First-principles data

According to r2SCAN+rVV10, a neutral Cu interstitial in Na3Ca2TaO6 (Fddd) (24-atom cell, from the pure elements) has a formation energy of 5.24 eV.
At the PET-OMAD-S (machine-learned potential) level, Tl4InI5 (Immm, #71) (remark: without LO-TO splitting) shows a top zone-centre optical mode of 80 cm⁻¹.
At the r2SCAN meta-GGA level, Sb substituting for P (5-fold site) in La2Ir4CuP3 (P-4m2) (1 in 9) shows an electronic DOS in a window of about ±0.4 eV centered on the Fermi energy of 0.395 states/eV per atom.
At the HSE06+D3 level, YSI (Pmmn) shows a calculated minimum direct band gap of 3.669 eV and a hole effective mass (harmonic mean over directions) of 0.547 m₀.